Computed values

Compound	Space group	observed	Theory	ΔH_f [eV atom⁻¹]
antimony tritelluride	R-3m, rhombohedral	formation enthalpy -56.5 kJ/mol (rhombohedral, 298 K)	PBEsol	-0.1
CoNbO6Sn	P42nm, tetragonal	-	r²SCAN+U+rVV10	-2.1
copper(II) oxide	Cccm, orthorhombic	CuO (monoclinic, C2/c): formation enthalpy -157.3 kJ/mol	r2SCAN	-0.7
Cu4AlP2	R-3m	-	r²SCAN+rVV10	0.0
calcium carbonate	P21, monoclinic	CaCO3 (calcite, R-3c): formation enthalpy -1205 kJ/mol, or -2.4985 eV/atom (298.15 K)	r2SCAN	-2.4
O5Y4	P-43m, cubic	-	r2SCAN	-3.3
O2RbTl	I-42d, tetragonal	-	r2SCAN	-1.1
CoNi2P2	R-3m, rhombohedral	-	r²SCAN+rVV10	-0.4
Au2TcTl5	P321, trigonal	-	r2SCAN	0.0
Mg3Mn2N4	Cmcm, orthorhombic	-	r2SCAN	-0.7
C5Mn12Ti12	F-43m, cubic	-	r2SCAN	-0.4
LaMg3N3	I4132, cubic	-	r2SCAN	-0.8